First-principles data

r2SCAN run on Nb3B4 (niobium boride) in Immm finished: crystal density = 7.30 g/cm^3, E_coh per atom = 7.13 eV per atom, DOS(E_F) = 0.277 per eV per atom; vs lab value: density = 7.333 g/cm³ (D7b, orthorhombic, calculated from the unit cell)